Si vacancy near the interface of SiO$_2$ on the (0001) and (000-1) faces of 4H-SiC, 0.7 Å into the 4H-SiC from interface 1, the Si face, (0001), of 4H-SiC against SiO2 by TASK (remark: one site in one model; one charge is only metastable; the same calculation in HSE06 missed its lab check) => E$_t$ − E$_v$ (-3/-4), 4H-SiC 3.09 eV